Se₄Sn₃Sr (Pm-3m, #221) was studied in r2SCAN meta-GGA, where its V/N equals 28 Å³/atom.

ReW₂ (Cmmm, #65) was studied in DFT (PBEsol), where its V/N equals 15 Å³/atom.